Calculated properties

orthorhombic hafnium disilicide (Fddd, no. 70)
functional: r2SCAN
shear modulus: 111 GPa
Young's modulus: 264 GPa
Poisson ratio: 0.19
density: 8.12 g/cm³
hydrostatic bulk modulus: 139 GPa
universal anisotropy index: 0.34
observed: HfSi2 (C49, Cmcm): density = 8030 kg/m³

hexagonal Ag3 Ge2 Si1 Y3 (P$\bar{6}$2m, no. 189)
functional: r2SCAN
permittivity at 633 nm (ε1): 9.1
permittivity at 633 nm (ε2): 18